BaIrRhO6 in P312, neutral Rh interstitial, 27-atom cell / LDA (remark: doubtful: the average over energy may be far from the value at the Fermi level itself, and can even change the other way) / N(E) within ~0.4 eV of E_F: 0.592 states/eV per atom
Co1 Pd3 Se6 in R-3 / r2SCAN / N(E) within ~0.4 eV of E_F: 0.480 states/eV per atom / isotropic shear modulus μ (Hill approximation): 25.23 GPa / E_Hill: 67.25 GPa / C11: 133.4 GPa / C12: 61.02 GPa / C13: 46.74 GPa
Al8 C3 N4 in R-3m, Cl at the N position (site 2 of 2), 1 out of 12 / vdW-DF-cx / N(E) within ~0.4 eV of E_F: 0.122 states/eV per atom
titanium monosulfide in P-6m2, Br at the S position, 1 out of 18 / OFR2 / N(E) within ~0.4 eV of E_F: 0.341 states/eV per atom
B1 C1 Ga2 Zr8 in P422 / HSE06 / N(E) within ~0.4 eV of E_F: 0.759 states/eV per atom
Ge2 Ni1 Si2 Ti3 in Pm, vanadium at the Ti position (6-fold site), 1 out of 12 / HSE06 / N(E) within ~0.4 eV of E_F: 0.405 states/eV per atom
Au4 Ca3 Sc1 in P4/mmm, Ag at the Au position (14-fold site), 1 out of 16 / SG4 / N(E) within ~0.4 eV of E_F: 0.606 states/eV per atom
LaPdZnGe2 in I-4m2, In substituting for Zn, 1 in 5 / vdW-DF-cx / N(E) within ~0.4 eV of E_F: 0.261 states/eV per atom
Ir9 Ni1 Ti2 in P4/mmm, neutral H interstitial defect, 48 atoms/cell / HSE06 / N(E) within ~0.4 eV of E_F: 0.613 states/eV per atom
Pt1 Zn3 in Pmmn, Co at the Pt position, 1 out of 8 / PBEsol / N(E) within ~0.4 eV of E_F: 0.312 states/eV per atom
Sc8P3S4 in C2/m, neutral Sc vacancy (next to 3 P and 3 S), 30-atom cell / r²SCAN+rVV10 / N(E) within ~0.4 eV of E_F: 0.374 states/eV per atom
In3AlP4 in R-3m / r2SCAN / N(E) within ~0.4 eV of E_F: 0.411 states/eV per atom